* NbZn in No. 123: DFT-r2SCAN unscreened plasma energy of free electrons 5.82 eV, least unscreened plasma energy over polarisations 3.53 eV, lowest plasmon 5.44 eV, sunlight absorbed by an opaque piece 41 %, daylight through a 10 nm film 22 %, width of hyperbolic range 0.00 eV
* Br₆CsNaNb in No. 163: r²SCAN+rVV10 shifted to the HSE06 gap refractive index at 589 nm (across c) 1.81, refractive index at 589 nm (along c) 1.85
* Al₂CaO₆Si in No. 1: DFT-r2SCAN electron mass (at 10° from c) 0.43 m_e, electron mass (at 9° from b) 0.47 m_e, electron mass (at 13° from the normal to the bc plane) 0.49 m_e
* CrHf₂Rh in No. 123: DFT-r2SCAN permittivity at 633 nm (ε1) 0.47, permittivity at 633 nm (ε2) 17
* Bi₂GeTi₆ in No. 189: DFT-r2SCAN width of hyperbolic range 0.00 eV, mean interband ε2 from 800 to 2500 nm 41
* Cd₂Cs₆O₅ in No. 8: r²SCAN+rVV10 shifted to the HSE06 gap refractive index at 589 nm (at 42° from c) 1.89, refractive index at 589 nm (along b) 2.01, refractive index at 589 nm (at 42° from a) 2.04
* cubic Mn₇NaO₁₂: r²SCAN+U formation energy -1.98 eV per atom
* Zr3Fe5P4 in Pm: DFT-r2SCAN mean Bader charge (Zr) 1.56 e, mean Bader charge (Fe) 0.17 e, mean Bader charge (P) -1.38 e